DFT results

Task: estimate the DFT (PBE) result for Sn4SSeTe2 (P2/m).
Answer: formation energy per atom -0.34 eV atom⁻¹

Q: What does DFT (PBE) give for SrPbTi2O6 (P4/mmm) (-1% strain applied along the [001] axis)?
A: The calculated VBM–CBM gap is 1.90 eV.
Experimentally, Pb0.5Sr0.5TiO3 (alloy) has an optical gap of 3.55 eV (film).

Q: What does r2SCAN meta-GGA give for Sb (Pm-3m) (at a pressure of 6 GPa) (remark: doubtful)?
A: The average DOS within approximately ±0.2 eV of the Fermi level is 0.414 states/eV per atom.

Q: What does MACE-MPA-0 (machine-learned potential) give for monoclinic ZrO2 (P21/c)?
A: The energy relative to the fluorite phase is -73.04 meV/atom.

Q: What does DFT (PBEsol) give for 3C-SiC (F-43m)?
A: The mass density is 3.203 g/cm3, the average nearest-neighbor distance ⟨d_NN⟩ is 1.890 Å, the a is 4.364 Å and the d_min(Si–any atom) is 1.890 Å.
In experiments on it, the density is 3.17 g/cm³ (zincblende, 300 K) and a = 4.36 Å (3C, 298 K).

Q: What does revTPSS give for omega-phase Zr?
A: The average DOS within approximately ±0.2 eV of the Fermi level is 0.982 states/eV per atom and the mean Fermi speed is 3.320 10⁵ m/s.

Q: What does DFT (PBE) give for TaMnB4 (R3m) (-2% biaxial strain in the (0001) plane)?
A: The magnetic moment is 0.22 μB per atom.

Task: estimate the PET-MAD-S 1.6 (machine-learned potential) result for Zn4SeO7 (F-43m).
Answer: B_0 136 GPa

Q: What does r2SCAN meta-GGA give for NbP (I41md) (-3% strain applied along the [110] axis)?
A: The min. optical phonon freq. at Γ (imag. as negative) is 184.3 cm-1.

Q: What does GW (G0W0@LDA) give for SrZrO3 (R3m)?
A: The calculated VBM–CBM gap is 5.39 eV.

Q: What does r2SCAN meta-GGA give for a two-dimensional crystal of WMoS4 (biaxially strained in plane by +1%)?
A: The valence band maximum below the vacuum level is 5.91 eV.

Q: What does EAM (force field) give for NiCu5 (C2/m) (-1% (001) biaxial strain)?
A: The average volume per atom is 11.6 Å3/atom.

Q: What does WC give for Sb4P3I3 (Pm)?
A: The calculated VBM–CBM gap is 0.00 eV.

Task: estimate the PET-OMAD-S (machine-learned potential) result for SnHgSe2 (P-4m2).
Answer: average volume per atom 32.9 Å3/atom

Task: estimate the r2SCAN+rVV10 result for SnHgS2 (R3m).
Answer: hole conductivity effective mass (directional harmonic mean) 0.778 mₑ

Q: What does AM05 give for GeSi9C4 (Cm)?
A: The average DOS within approximately ±0.4 eV of the Fermi level is 0.113 states/eV per atom.